Task: estimate the r²SCAN on HSE06 geometries result for Ti at the B position in c-boron nitride (charge -1, spin 1, about Td symmetry, nucleus: B with 4 N at 1.56 to 1.57 Å, 4.42 Å from the atom with the most spin, mean of 24 alike) (remark: in a test radical the isotropic part was over 25% off the all-electron value).
Answer: isotropic hyperfine parameter a for ¹¹B 0.33 MHz and dipolar hyperfine coupling T of ¹¹B (A∥ = a_iso + 2T) 0.24 MHz